{"formula": "alpha-Al2O3", "sg": "R-3c", "case": "P on Al's site, charge +1, spin 1/2, about C3 symmetry, nucleus: Al with 6 O at 1.83 to 1.97 Å, 3.67 Å from the atom with the most spin, mean of 3 alike", "xc": "r2SCAN on HSE06 geometries", "remark": "this charge is never the stable one", "²⁷Al C_Q [MHz]": -2.63, "atomic spin population (Voronoi partitioning) [electrons]": 0.003}